DFT results

## beta-tridymite SiO2 [P63/mmc], -1.2% biaxial strain in the (0001) plane
PET-OMat-S+D3(BJ) (machine-learned potential) results
E$_{strain}$: 4.329 meV per atom
average in-plane stress (tensile positive): -3.396 GPa

## ReNa$_2$Cl$_6$ [R$\bar{3}$, no. 148]
rVV10 results
remark: not the ground state
calculated E$_g$: 0.95 eV